Calculated properties

## lone Sr atom on a substrate-free pristine 1T-HfSe2 single layer
rev-vdW-DF2 on r²SCAN+rVV10 geometries results
remark: the same calculation in r2SCAN+rVV10 missed its lab check; may not be converged
maximum binding energy over all sites, relative to the free atom (positive = bound): 3.15 eV
E_TS − E_free atom for penetration through the sheet: 1.57 eV

## interstitial H in amorphous In-Ga-Zn oxide (In:Ga:Zn = 5:1:6), 162-atom sample no. 2, Fermi level at the conduction band minimum, against ½H2
HISS results
remark: a learned potential made the glass; the activation energy is too high, to judge by measurements
formation plus migration energy for long-range diffusion, from the lowest-energy site, charge state +1: 0.26 eV

## zinc blende Al0.67Sc0.33N with Ti on 2.08% of the cation sites and C on 2.08% of the anion sites, stress-free, one quasi-random Al31Sc16TiCN47 cell
r²SCAN+rVV10 results
effective coordination number of N: 3.8
mean bond length at N sites: 1.952 Å
effective coordination number of C: 4.0
mean bond length at C sites: 1.987 Å

## amorphous In-Ga-Zn oxide (In:Ga:Zn = 2:3:1), O atom (neighbours Ga at 1.90 Å (which has 3 O), Ga at 1.93 Å (5 O), In at 2.32 Å (3 O), In at 2.33 Å (5 O); 2.24 Å from the defect) at an O vacancy holding one H (charge -1; as H on metal; the missing O was bonded to 2 In and 1 Ga; nearest metals Ga at 1.8 Å, In at 2.2 Å, In at 2.2 Å, Ga at 3.4 Å and In at 3.5 Å)
r²SCAN ΔSCF results
remark: not checked against measurements; a learned potential made the glass; it may ionize in a larger cell; metals trap two of the electrons, and in HSE06 such forms are almost never as stable as charge +1; includes a lasting rearrangement of the glass; without the cell's charged background, about 0.2 eV higher per unit of positive charge
O 1s core-level binding energy shift relative to the O average in the defect-free film: 0.50 eV

## aqueous conversion of [Sn(HPO4)(OH)2]²⁻ (trigonal pyramidal, singlet, ligand bound by 1 phosphoryl O, protonated at phosphoryl O) to [Sn(PO4)(OH)]²⁻ (trigonal pyramidal, singlet, ligand bound by 2 phosphoryl O), balanced by liquid water; ligand, in any protonation state: phosphate
PBE0-D3(BJ)/SMD//B3LYP-D4 with no outer waters results
remark: not checked against measurements
standard Gibbs energy change (ΔG°, 25 °C): 8.1 kJ/mol

## single Au adatom on hydroxylated α-Al2O3(0001), with 15.3 bridging OH per nm², no chemical reaction with the support
HSE06+D3(BJ)//r²SCAN+rVV10 results
remark: the same calculation in r2SCAN+rVV10 missed its lab check
adatom adsorption energy vs. free atom, sign chosen so that positive means bound: 0.78 eV

## polar orthorhombic Hf0.5Zr0.5O2 (space group Pca2_1) with 6.25% of the cations replaced by Ga and 3.12% of the anions replaced by F, fully relaxed Hf15Zr15Ga2O62F2 supercell, one special quasi-random structure
r²SCAN+rVV10 results
remark: not checked against measurements
direction-averaged optical permittivity: 4.79

## loss of one Cl atom from adsorbed CH3Cl to the Rh(211) surface, leaving CH3* and Cl*
optB88-vdW//rev-vdW-DF2 results
remark: the same calculation in rev-vdW-DF2 missed its lab check
E_a from the adsorbed reactant: 0.49 eV
E_TS relative to the gas-phase reactant: -0.38 eV